O4 W1 Y1 (Cmmm), neutral W-on-Y antisite defect, 24 atoms per supercell by r2SCAN → mean outward relaxation of the nearest neighbours around the defect -0.239 Å, maximum atomic displacement in the host lattice 0.297 Å
Co2 Mg1 Zr1(110) surface (Fm-3m), 6.5 Å slab by PBEsol → surface energy per unit area 2.0 J/m²
C1 K1 N1 Se1 (P2_1/c), Cs replacing K, 1 in every 8 substituted by HSE06 → computed largest eigenvalue gap in the neighborhood of the Fermi level 4.687 eV, computed energy separation between the highest filled and lowest empty states 4.687 eV
Mn2V3O8 (C2/m), Fe substituting for Mn, 1 in 4 by r2SCAN → near-Fermi-level density of states (DOS, window half-width ≈ 0.4 eV) 0.376 states/eV per atom, spin polarization near the Fermi level 65.43 %, total spin moment ms of the cell 25.64 μ_B, max. atomic spin moment ms 4.219 μ_B
Hf3Ti4N7 (I4mm) by PET-OMat-S (machine-learned potential) → G_VRH 148.2 GPa, VRH Young's modulus 372.3 GPa, C11 460.2 GPa, C12 199.8 GPa, C13 120.7 GPa, C33 490.9 GPa
Ta4CoP (P4/mcc), Te substituting for P, 1 in 4 by BEEF-vdW → near-Fermi-level density of states (DOS, window half-width ≈ 0.4 eV) 0.726 states/eV per atom
Se10 Sn2 Ta1 Ti2 (P3m1), As replacing Se (site 9 of 10), 1 in every 30 substituted by r2SCAN+D3(BJ) → substitution energy E_sub 1.6 eV
SrI2 (R-3m), sheet, 3 layers by HISS → effective mass of electrons 0.54 m₀